Computed values

ThCr2Si2-type SrPd2Sb2 (space group I4/mmm), -0.75% biaxial strain in the (001) plane / PET-MAD-S 1.6 (machine-learned potential) / strain energy Es: 0.700 meV/atom / mean in-plane stress σ∥ (positive = tensile): -0.626 GPa